{"compound": "NiAsS3", "system": "sheet, on the lattice of NiPS3", "method": "PBEsol", "work function φ [eV]": 4.82}